First-principles data

Pd1 Y1 [Pm$\bar{3}$m]
functional: r2SCAN
mass density: 7.563 g cm⁻³
average nearest-neighbor distance: 3.031 angstrom
lattice constant a: 3.500 angstrom
minimum nearest-neighbour distance for Pd: 3.031 angstrom

Cu1 Rh2 Te4 [Fd$\bar{3}$m]
functional: r2SCAN
mass density: 7.732 g cm⁻³
average nearest-neighbor distance: 2.595 angstrom
lattice constant a: 11.02 angstrom
average distance from the Te site to its 4 nearest neighbors: 2.633 angstrom